rhombohedral BaBr6Na2Pb [#146] was studied in r²SCAN+rVV10 shifted to the HSE06 gap, where its RI (long-wavelength limit) equals 1.86, its high-frequency dielectric constant ε_∞ equals 3.47, its n at 589 nm equals 1.92, its zero-frequency electronic birefringence Δn(0) equals 0.026, its optical anisotropy Δn (589 nm) equals 0.029 and its V-number equals 22.

monoclinic Cl4LiSrTl [#11] was studied in r²SCAN shifted to the HSE06 gap + SOC, where its RI (long-wavelength limit) equals 1.81, its high-frequency dielectric constant ε_∞ equals 3.27, its n at 589 nm equals 1.85, its zero-frequency electronic birefringence Δn(0) equals 0.049, its optical anisotropy Δn (589 nm) equals 0.053 and its V-number equals 30.

hexagonal In4SSe3 [#186] was studied in r²SCAN+rVV10 shifted to the HSE06 gap, where its RI (long-wavelength limit) equals 2.70, its high-frequency dielectric constant ε_∞ equals 7.30, its n at 589 nm equals 2.93, its zero-frequency electronic birefringence Δn(0) equals 0.169, its optical anisotropy Δn (589 nm) equals 0.113 and its E_onset (direct absorption, α = 1/μm) equals 1.36 eV.

Sr6BiFe(BO3)6 [R-3] was studied in r²SCAN+U shifted to the HSE06 gap, where its RI (long-wavelength limit) equals 1.81, its high-frequency dielectric constant ε_∞ equals 3.29, its n at 589 nm equals 1.85, its zero-frequency electronic birefringence Δn(0) equals 0.032, its optical anisotropy Δn (589 nm) equals 0.036 and its V-number equals 32.

Within r²SCAN shifted to the HSE06 gap, rhombohedral Na3O8PdSc3 [#166] is found to have a RI (long-wavelength limit) of 2.00, a high-frequency dielectric constant ε_∞ of 3.99, a n at 589 nm of 2.06, a zero-frequency electronic birefringence Δn(0) of 0.196, an optical anisotropy Δn (589 nm) of 0.226 and a V-number of 20.

Within r²SCAN+rVV10 shifted to the HSE06 gap, AgHgSe [C2/m] is found to have a RI (long-wavelength limit) of 3.26, a high-frequency dielectric constant ε_∞ of 10.6, a n at 589 nm of 4.27, a zero-frequency electronic birefringence Δn(0) of 1.048, an optical anisotropy Δn (589 nm) of 2.474 and an E_onset (direct absorption, α = 1/μm) of 1.70 eV.

orthorhombic B3O6Y [#72] was studied in r²SCAN shifted to the HSE06 gap, where its RI (long-wavelength limit) equals 1.70, its high-frequency dielectric constant ε_∞ equals 2.91, its n at 589 nm equals 1.72, its zero-frequency electronic birefringence Δn(0) equals 0.033, its optical anisotropy Δn (589 nm) equals 0.033 and its V-number equals 75.

monoclinic CaMn5O24Sr7Ti3 [#8] was studied in r²SCAN+U shifted to the HSE06 gap, where its RI (long-wavelength limit) equals 2.45, its high-frequency dielectric constant ε_∞ equals 5.99, its n at 589 nm equals 2.74, its zero-frequency electronic birefringence Δn(0) equals 0.037, its optical anisotropy Δn (589 nm) equals 0.130 and its E_onset (direct absorption, α = 1/μm) equals 2.26 eV.

triclinic CaO3V [#2] was studied in r²SCAN+U shifted to the HSE06 gap, where its RI (long-wavelength limit) equals 2.49, its high-frequency dielectric constant ε_∞ equals 6.22, its n at 589 nm equals 2.74, its zero-frequency electronic birefringence Δn(0) equals 0.259, its optical anisotropy Δn (589 nm) equals 0.414 and its E_onset (direct absorption, α = 1/μm) equals 1.82 eV.

Within r²SCAN+rVV10 shifted to the HSE06 gap, ZrTe6Cl6 [Pbcm] is found to have a RI (long-wavelength limit) of 2.77, a high-frequency dielectric constant ε_∞ of 7.65, a n at 589 nm of 3.05, a zero-frequency electronic birefringence Δn(0) of 0.444, an optical anisotropy Δn (589 nm) of 0.452 and an E_onset (direct absorption, α = 1/μm) of 1.92 eV.

orthorhombic BeCsMnS3 [#63] was studied in r²SCAN shifted to the HSE06 gap, where its RI (long-wavelength limit) equals 2.39, its high-frequency dielectric constant ε_∞ equals 5.69, its n at 589 nm equals 2.83, its zero-frequency electronic birefringence Δn(0) equals 0.342, its optical anisotropy Δn (589 nm) equals 1.053 and its E_onset (direct absorption, α = 1/μm) equals 2.18 eV.

Within r²SCAN shifted to the HSE06 gap, orthorhombic CuSScSrTe2 [#63] is found to have a RI (long-wavelength limit) of 2.92, a high-frequency dielectric constant ε_∞ of 8.50, a n at 589 nm of 3.37, a zero-frequency electronic birefringence Δn(0) of 0.162, an optical anisotropy Δn (589 nm) of 0.172 and an E_onset (direct absorption, α = 1/μm) of 1.57 eV.

Within r²SCAN+rVV10 shifted to the HSE06 gap, cotunnite-type BaCl2 is found to have a RI (long-wavelength limit) of 1.78, a high-frequency dielectric constant ε_∞ of 3.16, a n at 589 nm of 1.80, a zero-frequency electronic birefringence Δn(0) of 0.012, an optical anisotropy Δn (589 nm) of 0.013 and a V-number of 46. In experiments on it, the refractive index is 1.736 (α).

tetragonal BrCl2Cs2IPb [#107] was studied in r²SCAN shifted to the HSE06 gap + SOC, where its RI (long-wavelength limit) equals 1.91, its high-frequency dielectric constant ε_∞ equals 3.65, its n at 589 nm equals 2.07, its zero-frequency electronic birefringence Δn(0) equals 0.067, its optical anisotropy Δn (589 nm) equals 0.020 and its E_onset (direct absorption, α = 1/μm) equals 2.29 eV.

trigonal Cl6GaNaRb2 [#164] was studied in r²SCAN+rVV10 shifted to the HSE06 gap, where its RI (long-wavelength limit) equals 1.67, its high-frequency dielectric constant ε_∞ equals 2.78, its n at 589 nm equals 1.69, its zero-frequency electronic birefringence Δn(0) equals 0.005, its optical anisotropy Δn (589 nm) equals 0.006 and its V-number equals 43.

orthorhombic HgLaRbS3 [#63] was studied in r²SCAN+rVV10 shifted to the HSE06 gap, where its RI (long-wavelength limit) equals 2.27, its high-frequency dielectric constant ε_∞ equals 5.16, its n at 589 nm equals 2.40, its zero-frequency electronic birefringence Δn(0) equals 0.155, its optical anisotropy Δn (589 nm) equals 0.177 and its V-number equals 11.